According to LDA, CuIn2 (Amm2) (at 0.5 GPa) has a DOS within ~0.2 eV of E_F of 0.382 states/eV per atom.
At the PBEsol level, fluorite-type ScH2 (Fm-3m) (+2% biaxial strain in the (001) plane) shows a DOS within ~0.2 eV of E_F of 0.241 states/eV per atom, an average electron speed at the Fermi level of 5.544 10⁵ m/s, an E_strain of 3.892 meV/atom and a mean biaxial stress (tension positive) of 3.590 GPa.
At the rev-vdW-DF2 level, monoclinic W2MoGe3Si3 (Cm, No. 8) (remark: doubtful) shows a DOS within ~0.2 eV of E_F of 0.159 states/eV per atom.
At the rev-vdW-DF2 level, tetragonal AgIn2 (I4/mmm, No. 139) (started as Fmmm) shows a DOS within ~0.2 eV of E_F of 0.432 states/eV per atom, an average electron speed at the Fermi level of 11.51 10⁵ m/s and a structural energy difference relative to the I4/mmm form of 0.00 meV/atom.
According to LDA, a 2D form of NbWS4 (-1% uniaxial strain in its plane, at right angles to a shortest lattice vector) has a DOS within ~0.2 eV of E_F of 0.470 states/eV per atom.
At the PBEsol level, tetragonal AgCuIn4 (I422, No. 97) (+1% uniaxial strain along [001]) shows a DOS within ~0.2 eV of E_F of 0.392 states/eV per atom, an E_strain of 0.349 meV/atom and a stress along the uniaxial loading direction (positive for tension) of 0.399 GPa.
At the PBE level, orthorhombic Mo4Ag (Fmmm, No. 69) (-1.5% uniaxial strain along [010]) shows a DOS within ~0.2 eV of E_F of 0.646 states/eV per atom, an E_strain of 2.592 meV/atom and a stress along the uniaxial loading direction (positive for tension) of -3.400 GPa.
At the revPBE+D3 level, monoclinic In2Sb2SeTe5 (Cm, No. 8) (remark: doubtful) shows a DOS within ~0.2 eV of E_F of 0.227 states/eV per atom.